formula  space group  case  theory  remark  result
Se2S  C2  -  LDA  -  ΔH_mix from the P3121 end members Se and S 19.64 meV/atom
AgZr  R-3m  -  PBEsol  -  density of electronic states g(E) within roughly 0.4 eV on either side of the Fermi level 0.904 states/eV per atom
SnGeS2Se2  Pm  sheet, 1 layer  SevenNet-0 (machine-learned potential)  doubtful: it includes the strain energy of another functional's geometry  formation energy -0.30 eV per atom
SrSbSe3  R-3  ultrathin sheet, layer number N = 1  rev-vdW-DF2  doubtful: it includes the strain energy of another functional's geometry  formation energy -0.68 eV per atom
InAs  -  (110) film, about 11 Å thick  PBEsol  -  ionisation energy 4.86 eV
Sc5InN6  P-3m1  neutral In-on-Sc antisite (site 3 of 3), 36-atom cell  HSE06  -  computed largest energy gap near the Fermi level 1.755 eV; computed E_gap (HOMO-LUMO) 1.755 eV
PdIrSi2  Pmn21  -  PET-OMAD-S (machine-learned potential)  -  formation energy -0.71 eV per atom
BiSb3Se2Te4  -  neutral Se vacancy (next to 2 Bi and 4 Sb) in a sheet, 20-atom cell  PBE+D3  -  EA 4.08 eV
antifluorite Na2Se  Fm-3m  -  PBE  -  frequency of the highest optical mode at Γ in the computed cell 221.3 cm⁻¹
LiAg2Cd  Fm-3m  (110) surface, 6.9 Å film  r2SCAN+D4  doubtful  density of electronic states g(E) within roughly 0.2 eV on either side of the Fermi level 0.360 states/eV per atom
Re2N  P63/mmc  neutral interstitial N, supercell size: 24 atoms, chemical potential limit: N-rich  r²SCAN  doubtful: it includes the strain energy of another functional's geometry  formation energy E_f 2.98 eV
Al2BP3  Pm  -  SevenNet-0+D3(BJ) (machine-learned potential)  -  volume 17.0 Å^3/atom